DFT results

Gd2O3, (0001) film, about 12 Å thick, with S for the outermost O by WC => magnetization M 2.80 μ_B/atom
cubic manganese selenide in #225, (001)-oriented surface, 13.1 Å slab by DFT-PBEsol (remark: not the ground state) => magnetization M 2.17 μ_B/atom
MnGa, (101) slab, film thickness ~9 Å, {111}-oriented with respect to the parent cubic axes, Hg in place of the outermost Ga by DFT-PBE => magnetization M 1.55 μ_B/atom
orthorhombic Fe3Ni2 in #71, (001)-oriented surface, 6.6 Å slab by DFT-PBE => magnetization M 1.96 μ_B/atom
monoclinic Fe2CoNiB2 in #8 by DFT (LDA) => magnetization M 0.94 μ_B/atom
IrCo2 in P-3m1, (11-20) surface, 6.6 Å film by DFT-PBE => magnetization M 1.32 μ_B/atom
tetragonal iron(II) oxide in #131, (101)-oriented surface, 7.3 Å slab by DFT-PBEsol (remark: not the ground state) => magnetization M 1.47 μ_B/atom
tetragonal CoNiAl2 in #123, (110)-oriented surface, 6.1 Å slab by DFT-PBE => magnetization M 0.05 μ_B/atom
orthorhombic dicobalt silicide, (100)-oriented surface, 4.8 Å slab by DFT (r2SCAN) => magnetization M 0.85 μ_B/atom
rhombohedral VGaO3 in #148 by AM05 => magnetization M 0.40 μ_B/atom
rhombohedral NaCoOTe in #160, (11-20)-oriented surface, 4.9 Å slab by DFT-PBEsol (remark: doubtful: the cells may differ in a second way, such as a distortion that only some of them made, so their differences needn't come from the stated change) => magnetization M 0.65 μ_B/atom
NiAg3, (111) film, about 9 Å thick, with Pt for the outermost Ag by DFT-PBEsol => magnetization M 0.19 μ_B/atom